Simulation summary

FeRhPd (space group P4/nmm), (110) surface, 3.8 Å film by BLYP => calculated band-gap energy 0.00 eV